We ran hybrid DFT (HSE06) on L21 ScAu₂Al and found that its near-Fermi-level density of states (DOS, window half-width ≈ 0.4 eV) is 0.339 states/eV per atom.
When Pt₃Cu₂Al₃ (P4mm) is calculated with DFT (r2SCAN), the near-Fermi-level density of states (DOS, window half-width ≈ 0.4 eV) is 0.352 states/eV per atom.
We ran DFT (r2SCAN) on Bi substituting for Nb (BiNb) in Nb₂GaC MAX phase (1 in every 16 substituted) and found that its near-Fermi-level density of states (DOS, window half-width ≈ 0.4 eV) is 0.411 states/eV per atom.
When MoSn₂ (I4/mcm) is calculated with AM05, the near-Fermi-level density of states (DOS, window half-width ≈ 0.4 eV) is 0.506 states/eV per atom.
We ran optB88-vdW on CoAl₃ (Cmcm) and found that its near-Fermi-level density of states (DOS, window half-width ≈ 0.4 eV) is 0.314 states/eV per atom.
We ran hybrid DFT (HSE06) on Mo substituting for Nb (MoNb) (site 2 of 2) in Ta₂Nb₃CN₄ (P6̄m2) (1 in every 12 substituted) and found that its near-Fermi-level density of states (DOS, window half-width ≈ 0.4 eV) is 0.182 states/eV per atom.
When WAu4 (I4/m) is calculated with DFT (PBEsol), the near-Fermi-level density of states (DOS, window half-width ≈ 0.4 eV) is 0.885 states/eV per atom.
We ran HISS on Pt₃Ni (P6̄m2) and found that its near-Fermi-level density of states (DOS, window half-width ≈ 0.4 eV) is 0.460 states/eV per atom, its spin polarization near the Fermi level is -1.86 % and its maximum spin magnetic moment on a single atom is 1.427 μB.
We ran DFT (PBEsol) on Si substituting for Ge (4-fold site) in Ca2CuZn4Ge3 (C222) (1 in 9) and found that its near-Fermi-level density of states (DOS, window half-width ≈ 0.4 eV) is 0.260 states/eV per atom.
We ran SOGGA on BaCu2P4 (I4/mmm) and found that its near-Fermi-level density of states (DOS, window half-width ≈ 0.4 eV) is 0.355 states/eV per atom.
We ran DFT (r2SCAN) on Fe substituting for Al (FeAl) in CsCl-type CoAl (1 in every 16 substituted) and found that its near-Fermi-level density of states (DOS, window half-width ≈ 0.4 eV) is 0.375 states/eV per atom, its spin polarization near the Fermi level is 44.13 %, its M_tot per cell is 7.409 μB and its maximum spin magnetic moment on a single atom is 3.041 μB.
We ran DFT (PBEsol) on Y₃TaPt₁₂ (P4/mmm) and found that its near-Fermi-level density of states (DOS, window half-width ≈ 0.4 eV) is 0.455 states/eV per atom.